Ba3Bi2Si3O12 (P21/m) by HSEsol -> theoretical direct band gap 4.37 eV, theoretical E_g (with SOC) 4.12 eV, theoretical density 5.95 g/cm^3, formation energy with respect to competing phases 34 meV/atom
LiCaLa3Ge3 (P-31m) by DFT-r2SCAN -> total magnetic moment per atom 0.00 μ_B/atom
GeCl₂F₂ (P2₁/c, monoclinic) by r²SCAN+D4 -> heat of formation -1.83 eV per atom
V₃Co₃Ni₂Pt₄ (I4̄m2, tetragonal) by DFT-r2SCAN -> theoretical density 13.22 g/cm^3, cohesive energy 5.36 eV per atom, DOS(E_F) 0.702 per eV per atom
Ca₂BN₂(N₃) (R3̄m, rhombohedral) by r²SCAN+rVV10 -> heat of formation -0.89 eV per atom
LiV₂F₅ (Imm2, orthorhombic) by a test of r²SCAN+U's magnetic order (no splitting calculated) -> HSE06 mean altermagnetic band splitting 0.000 eV
Na₂NiSe₂ (C2/m, monoclinic) by DFT-r2SCAN -> volume 22.4 Å3/atom
K₂PtP₂ (Cmcm, orthorhombic), gap: HSE06, wavelength: 589, thickness: 500 by an independent-particle absorption spectrum (r²SCAN+rVV10, shifted to HSE06's gap) -> theoretical absorption onset offset E_onset − E_g 0.19 eV, difference in optical absorption threshold between polarizations 0.67 eV, absorption coefficient at 589 nm 24.88 per μm, photovoltaic efficiency limit for an absorber thickness of 500 nm 27.8 %, refractive index at a wavelength of 589 nm 3.23, optical birefringence at 589 nm 0.862
BaYb₂Lu₂O₆ (Cmcm, orthorhombic) by DFT-r2SCAN -> theoretical density 9.60 g/cm^3, formation energy with respect to competing phases 39 meV/atom, cohesive energy 6.28 eV per atom, DOS(E_F) 0.33 per eV per atom
Be₃P₄O₁₃ (P1, triclinic) by DFT-r2SCAN -> theoretical density 2.44 g/cm^3, formation energy with respect to competing phases 26 meV/atom, cohesive energy 5.64 eV per atom
Sr₂CuTaO₆ (I4/m, tetragonal) by DFT-r2SCAN -> theoretical density 7.02 g/cm^3, formation energy with respect to competing phases 26 meV/atom, cohesive energy 5.89 eV per atom
zirconium nitride iodide (ZrNI) (Cmcm, orthorhombic) by r²SCAN+D3 -> heat of formation -1.62 eV per atom